Calculated properties

Q: What does MS0 give for the (001) surface of LiCaAs [Pnma] (11.8 Å film) (remark: doubtful: it includes the strain energy of another functional's geometry)?
A: The surface energy γ is 0.86 J/m^2.